## Heusler LaCu₂In, neutral point defect In_La, supercell of 32 atoms
PBEsol results
N(E) within ~0.4 eV of EF: 0.450 states/eV per atom